trigonal InGa2TeSe2 (P3m1) / r2SCAN+D3(BJ) / electron band mass: 0.14 mₑ